pristine surface of amorphous Al2O3, surface Al atom (bonded to 4 O, and to Cl of the adsorbate; 1.0 Å below the adsorbate-free surface's top heavy atom) beside reacted SiCl4 (split into Cl2Si (on O) and 2 × Cl (on Al)), coverage 0.90 per nm²
functional: HSE06 ΔSCF on r2SCAN+rVV10 geometries
remark: its lab check passed, but had no case like this; one small patch, and a learned potential made the glass; other products may be lower
EB(Al 2p3/2) − EB(substrate Al 2p3/2): 0.75 eV